With transition-state theory on rev-vdW-DF2//r2SCAN+rVV10, we obtain for the reaction [C6H6N]* + Hf(OiPr)4 → OiPr* + [C6H6N]Hf(OiPr)3 (Hf(OiPr)4 = tetraisopropoxohafnium) at a full inhibitor layer of aniline (bound by aniline → C6H6N* + ½ H2; 5.4 per nm²), less one molecule per cell, on bare Cu(111) (1.48 nm² cell, gas at 10 Pa) (remark: not checked against measurements; a surface atom is drawn up, over an unknown barrier; an inhibitor lifts off the surface, over an unknown barrier; from a constrained structure, not a true saddle; the final products' energy is unknown; with estimated vibrations) a log10 of the net rate per site in s⁻¹ at 150 °C, ignoring competing reactions of -28.6, a log10 of the net rate per site in s⁻¹ at 250 °C, ignoring competing reactions of -23.9 and a log10 of the net rate per site in s⁻¹ at 350 °C, ignoring competing reactions of -20.7.
With r2SCAN, we obtain for the 12 non-hydroxyl O atoms (those within 4 Å of the defect) at interstitial H (charge +1; as a hydroxyl; nearest metals In at 2.3 Å, Ga at 2.4 Å, In at 2.5 Å, Ga at 2.6 Å and Ga at 2.9 Å) in glassy InGaZnO4 (remark: not checked against measurements; a learned potential made the glass; without the cell's charged background, about 0.2 eV higher per unit of positive charge) a site-averaged initial-state O 1s CLBE shift relative to the same sites without the defect of 0.13 eV.
With rev-vdW-DF2//r2SCAN+rVV10, we obtain for the etch step (*Ge)2(*GeH)SiF + HF(g) → (*Ge)(*GeH)SiF2 + *GeH (HF breaking the Si-Ge back bond; Ge in place of three of the site's Si neighbours) on Si(100)(2×1)-H, one H atop each dimer atom (1.18 nm² slab cell) (remark: not checked against measurements) an energy of adsorption before the reaction step (negative if bound) of -0.32 eV and a reaction energy relative to the separated reactants of -0.63 eV.
With r2SCAN+rVV10, we obtain for the reaction O-H* + InMe3 → O-InMe2* + CH4 (InMe3 = trimethylindium) on a-SiO2 with an OH site density of 4.1 sites/nm² (in-plane cell area 1.45 nm²) (remark: one patch of a glass that a learned potential made; the slab has a lower form) a final-state (FS) bond length of the new In–O bond of 2.24 Å.